First-principles data

| compound | space group | system | theory | remark | average electron effective mass [m₀] |
|---|---|---|---|---|---|
| MoW2S6 | Cm | sheet, 1 layer | SCAN | - | 0.35 |
| ordered Ga₂Se₁.₅S₁.₅ | P1, no. 1 | - | DFT (PBE) | - | 0.18 |
| Li₉PN₂ | R3̄m, no. 166 | - | optB88-vdW | - | 0.36 |
| MgNa₂SeS | I2₁2₁2₁, no. 24 | - | DFT (PBEsol) | - | 0.26 |
| Zn₂Mg₃HgS₄Se₂ | Cm, no. 8 | - | r2SCAN+D4 | - | 0.21 |
| WSSe | R3m | sheet, 2 layers | DFT-LDA | doubtful | 0.66 |
| MoSeTe | R3m, no. 160 | - | DFT (r2SCAN) | - | 0.50 |
| ordered W₀.₅Mo₀.₅O₃ | P4cc, no. 103 | - | DFT (PBEsol) | doubtful | 0.25 |